DFT results

compound, symmetry, system, theory, remark, ω_max(Γ) [cm-1]
ordered Ba₀.₅Sr₁.₅Zn, "P4mm, #99", uniaxial strain ∥ [001]: +2%, HSE, without LO-TO splitting, 107